{"formula": "Mn₂Co₅GeB₂", "sg": "P4/mbm", "xc": "r²SCAN", "theoretical energy gap [eV]": 0.00}
{"formula": "intermetallic NiPd₁₄Pt", "sg": "Amm2", "xc": "HSE", "theoretical energy gap [eV]": 0.00}
{"formula": "TlCaPO4", "sg": "P21/m", "xc": "r2SCAN+rVV10", "theoretical energy gap [eV]": 4.58}
{"formula": "lithium europium germanide Li₂EuGe", "sg": "Pmmn", "xc": "HSE", "theoretical energy gap [eV]": 0.00}
{"formula": "RbCd₄As₂P", "sg": "R3̄m", "xc": "HSE", "theoretical energy gap [eV]": 0.00}
{"formula": "strontium calcium fluoride SrCa₂F₇", "sg": "C2/m", "xc": "HSE", "theoretical energy gap [eV]": 2.85}
{"formula": "Pu₂OBr₈", "sg": "Immm", "xc": "HSE", "theoretical energy gap [eV]": 1.14}
{"formula": "potassium sodium titanium chloride KNa₂TiCl₆", "sg": "P1", "xc": "HSE", "theoretical energy gap [eV]": 2.74}